Relaxed structures from a DFT study of Bi on Si's site next to In on Si's site in Si (Fd-3m)

They can include metastable forms and reference structures, such as a clean host or a free molecule. Learned potentials proposed many of the starting structures, and made any amorphous part.

A periodic cell (BiInSi510), relaxed in r2SCAN:
512
Lattice="21.777 0 0 0 0 21.777 0 -21.777 0" pbc="T T T"
Si 2.722 -19.052 0.003
Si 8.17 -19.052 0.005
Si 13.611 -19.053 0
Si 19.052 -19.052 0.002
Si 5.446 -16.328 0.005
Si 10.89 -16.33 0
Si 16.332 -16.331 0
Si 21.774 -16.33 0.002
Si 2.72 -13.603 0.007
Si 8.169 -13.609 0
Si 13.611 -13.61 0
Si 19.053 -13.61 0
Si -0.002 -10.889 0
Si 5.446 -10.892 0.005
Si 10.89 -10.888 0.001
Si 16.332 -10.889 0
Si 2.722 -8.174 0.007
Si 8.169 -8.168 0.002
Si 13.61 -8.167 0.001
Si 19.053 -8.168 0
Si 5.446 -5.446 0.003
Si 10.89 -5.447 0.002
Si 16.332 -5.447 0
Si 21.774 -5.448 0.005
Si 2.722 -2.724 0.003
Si 8.169 -2.724 0.003
Si 13.614 -2.724 0.005
Si 19.05 -2.724 0.004
Si 5.446 0 0.003
Si 10.896 0 0.007
Si 16.325 0.002 0.007
Si 21.775 0.001 0.003
Si 1.36 -20.415 1.362
Si 6.807 -20.414 1.363
Si 12.253 -20.413 1.363
Si 17.692 -20.415 1.361
Si 4.084 -17.691 1.362
Si 9.531 -17.69 1.362
Si 14.972 -17.692 1.361
Si 20.413 -17.691 1.362
Si 1.359 -14.97 1.361
Si 6.808 -14.968 1.362
Si 12.25 -14.97 1.361
Si 17.692 -14.97 1.36
Si 4.084 -12.248 1.362
Si 9.528 -12.248 1.362
Si 14.971 -12.249 1.361
Si 20.414 -12.25 1.361
Si 1.358 -9.531 1.363
Si 6.807 -9.527 1.362
Si 12.25 -9.528 1.362
Si 17.692 -9.528 1.361
Si 4.083 -6.807 1.363
Si 9.529 -6.807 1.362
Si 14.97 -6.806 1.362
Si 20.412 -6.809 1.362
Si 1.36 -4.085 1.363
Si 6.807 -4.085 1.363
Si 12.249 -4.085 1.362
Si 17.69 -4.086 1.362
Si 4.083 -1.361 1.363
Si 9.529 -1.361 1.363
Si 14.97 -1.362 1.362
Si 20.413 -1.362 1.362
Si 5.445 -19.053 2.722
Si 10.891 -19.052 2.72
Si 16.332 -19.053 2.721
Si 21.775 -19.052 2.72
Si 2.722 -16.33 2.721
Si 8.17 -16.329 2.72
Si 13.611 -16.331 2.721
Si 19.052 -16.33 2.721
Si -0.002 -13.61 2.721
Si 5.446 -13.605 2.718
Si 10.889 -13.609 2.722
Si 16.332 -13.61 2.721
Si 2.721 -10.894 2.717
Si 8.168 -10.887 2.723
Si 13.611 -10.888 2.722
Si 19.053 -10.889 2.721
Si 5.446 -8.167 2.722
Si 10.889 -8.167 2.723
Si 16.331 -8.167 2.722
Si 21.774 -8.169 2.72
Si 2.722 -5.446 2.722
Si 8.169 -5.447 2.721
Si 13.609 -5.446 2.723
Si 19.051 -5.448 2.72
Si -0.002 -2.723 2.722
Si 5.445 -2.723 2.723
Si 10.89 -2.723 2.722
Si 16.327 -2.724 2.718
Si 2.722 0 2.722
Si 8.168 0 2.722
Si 13.615 0.001 2.717
Si 19.052 0.001 2.721
Si 4.084 -20.415 4.082
Si 9.531 -20.414 4.079
Si 14.969 -20.414 4.079
Si 20.414 -20.414 4.08
Si 1.359 -17.692 4.08
Si 6.808 -17.689 4.078
Si 12.25 -17.691 4.083
Si 17.692 -17.691 4.081
Si 4.083 -14.961 4.073
Si 9.529 -14.97 4.083
Si 14.971 -14.97 4.082
Si 20.413 -14.97 4.081
Si 1.358 -12.247 4.079
Si 6.807 -12.248 4.083
Si 12.25 -12.248 4.083
Si 17.692 -12.249 4.082
Si 4.084 -9.54 4.071
Si 9.528 -9.526 4.084
Si 14.97 -9.528 4.083
Si 20.413 -9.528 4.083
Si 1.359 -6.81 4.079
Si 6.807 -6.806 4.082
Si 12.248 -6.806 4.084
Si 17.692 -6.807 4.083
Si 4.083 -4.085 4.082
Si 9.528 -4.085 4.082
Si 14.97 -4.085 4.083
Si 20.411 -4.086 4.078
Si 1.359 -1.362 4.082
Si 6.807 -1.361 4.083
Si 12.261 -1.362 4.071
Si 17.683 -1.361 4.073
Si 10.91 -21.774 5.422
Si 2.721 -19.051 5.439
Si 8.169 -19.051 5.438
Si 13.612 -19.052 5.441
Si 19.052 -19.053 5.44
Si -0.002 -16.33 5.44
Si 5.448 -16.315 5.426
Si 10.889 -16.331 5.443
Si 16.332 -16.331 5.442
Si 2.722 -13.603 5.436
Si 8.169 -13.608 5.442
Si 13.61 -13.609 5.443
Si 19.053 -13.61 5.442
Si 5.446 -10.888 5.443
Si 10.889 -10.887 5.443
Si 16.331 -10.888 5.443
Si 21.774 -10.89 5.441
Si 2.719 -8.188 5.422
Si 8.167 -8.165 5.445
Si 13.609 -8.167 5.443
Si 19.053 -8.167 5.443
Si 5.446 -5.446 5.441
Si 10.888 -5.445 5.445
Si 16.33 -5.447 5.442
Si 21.773 -5.447 5.438
Si 2.72 -2.724 5.442
Si 8.169 -2.724 5.441
Si 13.61 -2.723 5.443
Si 19.037 -2.726 5.426
Si 5.446 0.002 5.442
Si 16.325 0 5.437
Si 21.773 0.001 5.439
Si 1.361 -20.416 6.801
Si 6.811 -20.412 6.798
Si 12.253 -20.414 6.801
Si 17.68 -20.412 6.793
Si 4.084 -17.668 6.777
Si 9.529 -17.692 6.804
Si 14.97 -17.69 6.801
Si 20.413 -17.691 6.8
Si 1.357 -14.958 6.793
Si 6.807 -14.967 6.802
Si 12.249 -14.97 6.803
Si 17.692 -14.97 6.803
Si 4.083 -12.248 6.803
Si 9.529 -12.248 6.803
Si 14.97 -12.249 6.804
Si 20.412 -12.249 6.801
Si 1.359 -9.532 6.801
Si 6.807 -9.529 6.805
Si 12.248 -9.527 6.805
Si 17.692 -9.528 6.803
Si 4.085 -6.84 6.771
Si 9.525 -6.803 6.807
Si 14.97 -6.808 6.803
Si 20.414 -6.807 6.804
Si 1.357 -4.089 6.798
Si 6.802 -4.08 6.807
Si 12.251 -4.085 6.805
Si 17.689 -4.086 6.802
Si 4.085 -1.363 6.8
Si 9.561 -1.363 6.771
Si 14.97 -1.361 6.803
Si 20.39 -1.362 6.777
Si 5.444 -19.02 8.131
Si 2.724 -16.312 8.145
Si 2.722 -5.494 8.116
Si 21.742 -2.722 8.131
Si 8.216 0 8.117
Si 19.034 -0.002 8.145
Si 10.894 -19.051 8.163
Si 16.327 -19.052 8.162
Si 21.774 -19.052 8.158
Si 8.169 -16.327 8.163
Si 13.612 -16.329 8.162
Si 19.053 -16.331 8.164
Si 5.446 -13.607 8.164
Si 10.89 -13.608 8.163
Si 16.332 -13.61 8.164
Si 21.774 -13.605 8.162
Si 2.722 -10.888 8.164
Si 8.169 -10.889 8.163
Si 13.609 -10.887 8.164
Si 19.051 -10.89 8.162
Si 5.446 -8.169 8.164
Si 10.888 -8.165 8.165
Si 16.33 -8.168 8.163
Si 21.773 -8.172 8.163
Si 8.164 -5.442 8.168
Si 13.612 -5.447 8.163
Si 19.049 -5.447 8.163
Si 5.441 -2.719 8.17
Si 10.891 -2.724 8.164
Si 16.329 -2.724 8.164
Si 2.723 -0.002 8.159
Si 13.61 0 8.164
Si 4.091 -20.377 9.478
Si 9.535 -20.412 9.522
Si 14.969 -20.415 9.525
Si 20.387 -20.411 9.5
Si 1.356 -17.665 9.5
Si 6.809 -17.689 9.523
Si 12.254 -17.689 9.524
Si 17.686 -17.689 9.523
Si 4.083 -14.967 9.524
Si 9.531 -14.967 9.525
Si 14.97 -14.968 9.524
Si 20.411 -14.964 9.523
Si 1.36 -12.248 9.525
Si 6.807 -12.247 9.526
Si 12.249 -12.248 9.525
Si 17.69 -12.248 9.524
Si 4.083 -9.528 9.525
Si 9.528 -9.529 9.525
Si 14.97 -9.528 9.525
Si 20.411 -9.533 9.524
Si 1.357 -6.813 9.522
Si 6.802 -6.803 9.53
Si 12.25 -6.806 9.525
Si 17.689 -6.809 9.525
Si 4.061 -4.142 9.469
Si 9.525 -4.08 9.53
Si 14.969 -4.085 9.526
Si 20.411 -4.087 9.523
Si 1.322 -1.369 9.479
Si 12.25 -1.361 9.526
Si 17.689 -1.362 9.524
Si 6.863 -1.34 9.469
Si 5.588 -21.637 10.744
Si 2.583 -2.866 10.744
Si 2.73 -19.014 10.847
Si 21.736 -0.007 10.847
Si 13.61 -19.053 10.887
Si 8.202 -19.02 10.889
Si 19.044 -19.049 10.884
Si 5.448 -16.327 10.884
Si 10.906 -16.315 10.884
Si 16.328 -16.328 10.886
Si 21.771 -16.322 10.884
Si 2.722 -13.607 10.886
Si 8.169 -13.607 10.886
Si 13.614 -13.605 10.886
Si 19.05 -13.606 10.886
Si -0.002 -10.888 10.887
Si 5.445 -10.887 10.887
Si 10.89 -10.888 10.887
Si 16.327 -10.892 10.886
Si 2.72 -8.168 10.886
Si 8.169 -8.169 10.887
Si 13.61 -8.167 10.887
Si 19.037 -8.184 10.884
Si 21.742 -5.479 10.889
Si 5.441 -5.44 10.892
Si 10.891 -5.446 10.887
Si 16.329 -5.447 10.886
Si 8.162 -2.719 10.892
Si 13.609 -2.723 10.887
Si 19.05 -2.726 10.885
Si 10.89 0.002 10.886
Si 16.329 0 10.886
In 4.331 -1.608 12.001
Si 1.205 -20.259 12.124
Si 6.854 -20.377 12.241
Si 12.25 -20.415 12.249
Si 17.687 -20.413 12.247
Si 9.555 -17.667 12.248
Si 14.97 -17.691 12.248
Si 20.374 -17.652 12.244
Si 1.358 -14.965 12.247
Si 6.809 -14.966 12.249
Si 12.259 -14.961 12.249
Si 17.677 -14.956 12.246
Si 4.083 -12.248 12.249
Si 9.529 -12.248 12.249
Si 14.97 -12.248 12.248
Si 20.413 -12.248 12.248
Si 1.36 -9.528 12.249
Si 6.807 -9.528 12.249
Si 12.261 -9.539 12.248
Si 17.683 -9.537 12.25
Si 4.085 -6.81 12.248
Si 9.562 -6.84 12.248
Si 14.97 -6.807 12.249
Si 20.39 -6.833 12.248
Si 1.323 -4.131 12.241
Si 12.25 -4.085 12.249
Si 17.689 -4.087 12.249
Si 9.532 -1.363 12.248
Si 14.969 -1.362 12.249
Si 4.082 -17.682 12.251
Si 6.864 -4.142 12.271
Si 20.404 -1.36 12.251
Bi 2.714 -21.77 13.618
Si 10.893 -19.05 13.611
Si 16.329 -19.052 13.611
Si 5.485 -19.014 13.602
Si 21.717 -18.995 13.617
Si 2.722 -16.321 13.61
Si 8.187 -16.312 13.609
Si 13.612 -16.33 13.611
Si 19.028 -16.306 13.613
Si 5.446 -13.607 13.61
Si 10.896 -13.603 13.61
Si 16.325 -13.603 13.612
Si 21.775 -13.607 13.611
Si 2.722 -10.888 13.611
Si 8.168 -10.888 13.61
Si 13.616 -10.893 13.611
Si 19.052 -10.889 13.611
Si 5.446 -8.168 13.612
Si 10.91 -8.188 13.613
Si 16.325 -8.174 13.61
Si 21.773 -8.171 13.611
Si 2.724 -5.451 13.609
Si 8.216 -5.494 13.611
Si 19.034 -5.465 13.609
Si 13.61 -5.446 13.61
Si 21.736 -2.763 13.603
Si 10.89 -2.724 13.612
Si 16.329 -2.724 13.61
Si 8.173 -0.001 13.609
Si 13.61 0.001 13.611
Si 19.043 0 13.61
Si 5.588 -2.866 13.749
Si 9.531 -20.416 14.972
Si 14.97 -20.415 14.972
Si 20.402 -20.416 14.971
Si 1.361 -17.68 14.971
Si 6.832 -17.664 14.976
Si 12.252 -17.691 14.973
Si 17.687 -17.69 14.972
Si 4.085 -14.965 14.974
Si 9.539 -14.958 14.975
Si 14.971 -14.97 14.973
Si 20.412 -14.966 14.972
Si 1.36 -12.248 14.972
Si 6.807 -12.247 14.973
Si 12.253 -12.247 14.974
Si 17.692 -12.249 14.973
Si 4.084 -9.528 14.973
Si 9.531 -9.531 14.974
Si 14.969 -9.531 14.974
Si 20.414 -9.531 14.973
Si 1.361 -6.809 14.971
Si 6.811 -6.813 14.976
Si 12.253 -6.809 14.974
Si 17.68 -6.817 14.975
Si 4.091 -4.131 15.01
Si 9.535 -4.089 14.976
Si 14.969 -4.085 14.973
Si 20.387 -4.11 14.977
Si 6.854 -1.369 15.01
Si 12.25 -1.362 14.973
Si 17.687 -1.364 14.974
Si 4.208 -20.259 15.127
Si 1.204 -1.487 15.129
Si 8.174 -19.052 16.335
Si 13.612 -19.052 16.335
Si 19.049 -19.051 16.336
Si 5.448 -16.322 16.338
Si 10.892 -16.329 16.334
Si 16.33 -16.33 16.335
Si 21.774 -16.326 16.336
Si 2.722 -13.607 16.335
Si 8.17 -13.605 16.335
Si 13.611 -13.61 16.334
Si 19.052 -13.608 16.335
Si 5.445 -10.888 16.334
Si 10.891 -10.889 16.335
Si 16.332 -10.889 16.334
Si 21.775 -10.89 16.335
Si 2.721 -8.171 16.336
Si 8.169 -8.172 16.336
Si 13.612 -8.169 16.335
Si 19.052 -8.17 16.334
Si 21.775 -5.452 16.335
Si 10.894 -5.447 16.336
Si 16.327 -5.448 16.335
Si 13.611 -2.723 16.334
Si 19.044 -2.726 16.338
Si 10.893 0.001 16.336
Si 16.329 0 16.335
Si 21.717 -21.77 16.393
Si 2.715 -18.995 16.392
Si 5.444 -5.479 16.367
Si 2.73 -2.763 16.373
Si 8.202 -2.721 16.367
Si 5.486 -0.007 16.373
Si 1.361 -20.416 17.707
Si 6.832 -20.411 17.723
Si 12.252 -20.414 17.696
Si 17.688 -20.415 17.698
Si 4.088 -17.652 17.735
Si 9.532 -17.691 17.696
Si 14.97 -17.691 17.696
Si 20.415 -17.693 17.694
Si 1.36 -14.966 17.697
Si 6.81 -14.964 17.698
Si 12.251 -14.97 17.696
Si 17.693 -14.971 17.695
Si 4.084 -12.248 17.696
Si 9.531 -12.248 17.697
Si 14.972 -12.25 17.695
Si 20.413 -12.248 17.696
Si 1.359 -9.53 17.696
Si 6.808 -9.532 17.698
Si 12.25 -9.528 17.696
Si 17.692 -9.529 17.696
Si 4.084 -6.833 17.72
Si 9.529 -6.807 17.695
Si 14.97 -6.809 17.697
Si 20.413 -6.81 17.696
Si 1.356 -4.11 17.723
Si 6.809 -4.087 17.699
Si 12.254 -4.086 17.698
Si 17.686 -4.088 17.698
Si 4.082 -1.359 17.705
Si 9.555 -1.362 17.72
Si 14.97 -1.362 17.696
Si 20.374 -1.366 17.735
Si 19.027 -21.774 19.082
Si 10.892 -19.053 19.057
Si 16.33 -19.052 19.057
Si 21.774 -19.051 19.061
Si 5.448 -19.049 19.065
Si 2.719 -16.305 19.082
Si 8.168 -16.331 19.056
Si 13.611 -16.33 19.057
Si 19.054 -16.331 19.055
Si 5.446 -13.605 19.059
Si 10.89 -13.61 19.056
Si 16.332 -13.61 19.056
Si 21.774 -13.608 19.057
Si 2.722 -10.889 19.057
Si 8.17 -10.89 19.058
Si 13.611 -10.889 19.056
Si 19.053 -10.889 19.057
Si -0.002 -8.17 19.057
Si 5.448 -8.184 19.072
Si 10.889 -8.167 19.056
Si 16.332 -8.168 19.056
Si 2.724 -5.465 19.075
Si 8.169 -5.447 19.06
Si 13.612 -5.448 19.058
Si 19.053 -5.446 19.056
Si 5.448 -2.726 19.059
Si 10.906 -2.726 19.072
Si 16.328 -2.724 19.059
Si 21.771 -2.726 19.065
Si 2.722 0 19.066
Si 8.187 -0.001 19.075
Si 13.612 0.001 19.057
Si 4.085 -20.413 20.422
Si 9.539 -20.412 20.429
Si 14.971 -20.414 20.417
Si 20.412 -20.415 20.422
Si 1.36 -17.69 20.422
Si 6.81 -17.689 20.423
Si 12.251 -17.691 20.417
Si 17.693 -17.693 20.416
Si 4.086 -14.955 20.432
Si 9.529 -14.97 20.417
Si 14.972 -14.97 20.417
Si 20.414 -14.971 20.416
Si 1.359 -12.249 20.417
Si 6.808 -12.248 20.419
Si 12.25 -12.249 20.417
Si 17.692 -12.25 20.417
Si 4.083 -9.537 20.426
Si 9.529 -9.527 20.418
Si 14.971 -9.528 20.417
Si 20.413 -9.53 20.417
Si 1.357 -6.817 20.429
Si 6.807 -6.809 20.42
Si 12.249 -6.807 20.418
Si 17.692 -6.808 20.417
Si 4.083 -4.086 20.421
Si 9.531 -4.085 20.42
Si 14.97 -4.086 20.419
Si 20.411 -4.088 20.423
Si 1.358 -1.363 20.422
Si 6.808 -1.361 20.421
Si 12.259 -1.361 20.426
Si 17.677 -1.364 20.432
